First-principles data

Task: estimate the ωB97X-D3(BJ) result for gaseous InHBr2⁺ (doublet, cation of: dibromohydridoindium).
Answer: Hirshfeld charge on the In atom 0.78 e, Hirshfeld charge on the H atom 0.00 e, Hirshfeld charge on each Br atom 0.11 e, Hirshfeld spin population on the In atom 0.01, Hirshfeld spin population on the H atom 0.00 and Hirshfeld spin population on each Br atom 0.50

Task: estimate the ωB97X-D3(BJ) result for gaseous InCl3(PMe3) (name: trichloro(trimethylphosphine)indium).
Answer: Hirshfeld charge on the In atom 0.45 e, Hirshfeld charge on each Cl atom -0.30 e and Hirshfeld charge on the trimethylphosphine ligand 0.46 e

Q: What does ωB97X-D3(BJ) give for gaseous InClBr⁺ (singlet, cation of: bromochloroindium)?
A: The Hirshfeld charge on the In atom is 0.96 e, the Hirshfeld charge on the Cl atom is -0.03 e and the Hirshfeld charge on the Br atom is 0.07 e.

Task: estimate the ωB97X-D3(BJ) result for gaseous In(SH)2⁻ (singlet, anion of: bis(sulfanyl)indium).
Answer: Hirshfeld charge on the In atom -0.09 e and Hirshfeld charge on each sulfanyl ligand -0.46 e

Task: estimate the ωB97X-D3(BJ) result for gaseous InMe(NHtBu) (name: (tert-butylamido)(methyl)indium).
Answer: Hirshfeld charge on the In atom 0.37 e, Hirshfeld charge on the methyl ligand -0.16 e, Hirshfeld charge on the tert-butylamido ligand -0.21 e, Hirshfeld spin population on the In atom 0.72, Hirshfeld spin population on the methyl ligand 0.19 and Hirshfeld spin population on the tert-butylamido ligand 0.08

Task: estimate the ωB97X-D3(BJ) result for gaseous In(vinyl)2⁻ (singlet, anion of: divinylindium).
Answer: Hirshfeld charge on the In atom -0.07 e and Hirshfeld charge on each vinyl ligand -0.46 e

Task: estimate the ωB97X-D3(BJ) result for gaseous InMe2(StBu)⁻ (doublet, anion of: (tert-butanethiolato)dimethylindium).
Answer: Hirshfeld charge on the In atom 0.14 e, Hirshfeld charge on each methyl ligand -0.33 e, Hirshfeld charge on the tert-butanethiolato ligand -0.47 e, Hirshfeld spin population on the In atom 0.69, lowest Hirshfeld spin population on one methyl ligand 0.10 and highest Hirshfeld spin population on one methyl ligand 0.11

Q: What does ωB97X-D3(BJ) give for gaseous InMe(NMe3) (name: methyl(trimethylamine)indium)?
A: The Hirshfeld charge on the In atom is 0.12 e, the Hirshfeld charge on the methyl ligand is -0.30 e and the Hirshfeld charge on the trimethylamine ligand is 0.17 e.

Task: estimate the ωB97X-D3(BJ) result for gaseous InF3(C2H4)⁺ (doublet, rearranged, cation of: (ethylene)trifluoroindium).
Answer: Hirshfeld charge on the In atom 1.05 e, least positive Hirshfeld charge on one F atom -0.26 e, most positive Hirshfeld charge on one F atom -0.04 e, Hirshfeld spin population on the In atom 0.11 and Hirshfeld spin population on each F atom 0.04

Task: estimate the ωB97X-D3(BJ) result for gaseous In(SiH3)2 (name: bis(silyl)indium).
Answer: Hirshfeld charge on the In atom 0.23 e, Hirshfeld charge on each silyl ligand -0.12 e, Hirshfeld spin population on the In atom 0.69 and Hirshfeld spin population on each silyl ligand 0.15

Q: What does ωB97X-D3(BJ) give for gaseous InF2I (name: difluoroiodoindium)?
A: The Hirshfeld charge on the In atom is 0.76 e, the Hirshfeld charge on each F atom is -0.35 e and the Hirshfeld charge on the I atom is -0.07 e.

Task: estimate the ωB97X-D3(BJ) result for gaseous In(hmds) (name: (bis(trimethylsilyl)amido)indium).
Answer: Hirshfeld charge on the In atom 0.31 e and Hirshfeld charge on the bis(trimethylsilyl)amido ligand -0.31 e

Q: What does ωB97X-D3(BJ) give for gaseous InBr3(thf)⁻ (doublet, anion of: tribromo(tetrahydrofuran)indium)?
A: The Hirshfeld charge on the In atom is 0.26 e, the least positive Hirshfeld charge on one Br atom is -0.41 e, the most positive Hirshfeld charge on one Br atom is -0.40 e, the Hirshfeld charge on the tetrahydrofuran ligand is -0.02 e, the Hirshfeld spin population on the In atom is 0.53 and the lowest Hirshfeld spin population on one Br atom is 0.15.

Q: What does ωB97X-D3(BJ) give for gaseous In(vinyl)3 (name: trivinylindium)?
A: The Hirshfeld charge on the In atom is 0.57 e and the Hirshfeld charge on each vinyl ligand is -0.19 e.

Task: estimate the ωB97X-D3(BJ) result for gaseous InCl2(dmae) (name: dichloro(2-dimethylaminoethoxo)indium).
Answer: Hirshfeld charge on the In atom 0.59 e, Hirshfeld charge on each Cl atom -0.28 e and Hirshfeld charge on the 2-dimethylaminoethoxo ligand -0.02 e

Task: estimate the ωB97X-D3(BJ) result for gaseous InH3(NMe3) (name: trihydrido(trimethylamine)indium).
Answer: Hirshfeld charge on the In atom 0.27 e, Hirshfeld charge on each lone H on the central In -0.18 e and Hirshfeld charge on the trimethylamine ligand 0.26 e